Task: estimate the DFT-r2SCAN result for RbC$_{2}$O$_{2}$ (space group C2/m).
Answer: E$_{form}$ -1.1 eV/atom

Q: What does DFT-PBE give for ZrFeCo (space group Imma)?
A: The E$_{form}$ is -0.3 eV/atom.

Q: What does DFT-r2SCAN give for Ba2Cd3Zn (space group P21/m)?
A: The E$_{form}$ is -0.3 eV/atom.

Task: estimate the DFT-r2SCAN result for SrTiN$_{2}$ (space group P4/nmm).
Answer: E$_{form}$ -1.6 eV/atom

Q: What does r²SCAN+U give for Sc2V2O7 (space group C2/m)?
A: The E$_{form}$ is -3.1 eV/atom.

Q: What does DFT-r2SCAN give for Pt$_{2}$RhO$_{4}$ (space group P4$_{2}$/mmc)?
A: The E$_{form}$ is -0.6 eV/atom.

Q: What does DFT-r2SCAN give for Heusler Rh2ZrSn (space group Fm-3m)?
A: The E$_{form}$ is -0.8 eV/atom.

Q: What does r²SCAN+U give for FeGe$_{2}$AsO$_{8}$ (space group Cmmm)?
A: The E$_{form}$ is -1.7 eV/atom.